Computed values

crystal; symmetry; system; method; remark; density of states within about 0.2 eV of the Fermi level [states/eV per atom]
Ti₄BiN₂S; No. 187; (112̄0) surface plane, t_film = 8.0 Å; r2SCAN+SOC; -; 0.603
Hf2Al; I4/mcm; (100) surface, 6.8 Å film; BLYP; -; 0.881
AuSn₂; No. 15; (001) surface plane, t_film = 10.7 Å; PBEsol; doubtful; 0.512
Mg4Pt2Ga3; C2/m; (001) surface, 10.9 Å film; r²SCAN; doubtful; 0.378